First-principles data

## O vacancy near the interfaces of ZrO2 over SiO2 on Si(001), interface 3, second contact of SiO2 with ZrO2, 0.8 Å into a-SiO2, Si/Zr coordination 1/2
HSE06 results
remark: one site in one model; this method missed its lab check
isotropic Zr-91 hyperfine coupling constant of the atom with the largest spin density, charge state +1: -176.4 MHz